Simulation summary

formula	space group	case	theory	result
rhombohedral CoNiSi4	R-3m	(01-15) face, ISPIN = 1	DFT-r2SCAN	surface formation energy 1.7 J m⁻²
trigonal HfSnB	P-3m1	-	DFT-r2SCAN	G-modulus 83 GPa; modulus of elasticity in tension 205 GPa
tetragonal Tl2In2SiS6	I4/mcm	-	r2SCAN+rVV10	ΔE vs. competing phases 42 meV atom⁻¹
C5A3 (C5A3)	-	-	DFT-r2SCAN	ΔEf -3.3 eV/atom
monoclinic Ba15EuSc16O40	Pm	-	DFT-r2SCAN	G-modulus 53 GPa; modulus of elasticity in tension 137 GPa
tetragonal Ni6IrCu	P4/nmm	-	DFT-r2SCAN	largest atom-resolved magnetic moment 0.88 Bohr magnetons; saturation magnetisation μ_0M_s 0.67 T; absolute value of the spin polarization at EF 70 %; E(lowest non-FM order) − E(FM) 5 meV per magnetic atom
MgZrS2	P63/mmc	-	DFT-r2SCAN	calculated band gap volume deformation potential 0.03 eV; pressure derivative of the band gap -0.3 meV per GPa; calculated volume deformation potential of the minimum direct band gap -1.47 eV
In2GaAs3	Cmc21	-	r2SCAN+rVV10	calculated density 5.56 g/cc; ΔE vs. competing phases 14 meV atom⁻¹; cohesive energy 3.28 eV/atom
skippenite (Bi2TeSe2)	R-3m	(0001) surface	r2SCAN+rVV10	surface formation energy 0.2 J m⁻²
hexagonal MgZrRh2	P6_3/mmc	(11-20) face	DFT-r2SCAN	work function φ 4.1 eV
monoclinic Na2Zn3O4	C2/c	(110) face	DFT-r2SCAN	surface formation energy 0.7 J m⁻²
orthorhombic Ta9Si2B9	Cmmm	-	DFT-r2SCAN	ΔEf -0.7 eV/atom
CaGeO3	R-3	interstitial Cl	r2SCAN, against HSE06's band edges	defect donor level below the conduction band edge 3.09 eV; acceptor CTL w.r.t. VBM 2.69 eV; depth of the deepest CTL from the closest band edge 2.69 eV
tetragonal TlBaCaY(C2O4)4·8H2O	I-4	-	r2SCAN+rVV10	incompressibility 32 GPa
Na9Ag3BiNb3O16	R3m	neutral O vacancy, O-rich	DFT-r2SCAN	energy of formation 2.1 eV
PbMgSe2	R-3m	-	r2SCAN+rVV10	magnetic moment per atom 0.0 Bohr magnetons per atom
orthorhombic CdB4O7	Pmn2_1	-	DFT-r2SCAN	incompressibility 132 GPa
cubic Cs3Ge13Si4	Fd-3m	-	DFT-r2SCAN	ΔEf 0.0 eV/atom
trigonal HgCd2F6	P-3m1	hydrogen interstitial defect	the study of a defect in HSE06 (with r2SCAN+rVV10's lattice and size correction)	E_f(H_i⁺, EF = E_VBM) from HSE06 referenced to H2(g) -2.46 eV
monoclinic Rb2SrTaO3N	Pc	-	a fit to the RPA's screening (on r2SCAN's bands)	inverse range of the dielectric screening 1.37 Å⁻¹
tetragonal MgCdS2	P-4m2	-	DFT-HSE06	magnetic moment per atom 0.0 Bohr magnetons per atom
monoclinic NaLaCo2O5	P2_1/m	-	DFT-r2SCAN	calculated density 5.93 g/cc; ΔE vs. competing phases 27 meV atom⁻¹; cohesive energy 5.28 eV/atom
monoclinic Ga5Al3GeO14	C2/m	(10-1) face	DFT-r2SCAN	surface formation energy 1.2 J m⁻²
triclinic Y16AgGa15O48	P-1	-	r2SCANh	calculated E_gap 1.9 eV